Q: What does scalar-relativistic r2SCAN give for an isolated pair of neutral K and Cu atoms (lowest electronic state found, the interaction energy over the bare nuclei's repulsion) (remark: not checked against measurements)?
A: The screening function at an interatomic distance of 1.8 Å is 0.000271, the screening function at an interatomic distance of 2 Å is -5.94e-05 and the screening function at an interatomic distance of 2.2 Å is -0.000279.